Simulation summary

* CHfNNb(110) slab (space group #123), 4.5-Å-thick slab: GGA-PBE surface energy σ 1.5 J/m^2
* tantalum niobium nitride Ta₂NbN₃ (space group #189), (10-10) facet, 8.9-Å-thick slab: GGA-PBE surface energy σ 3.1 J/m^2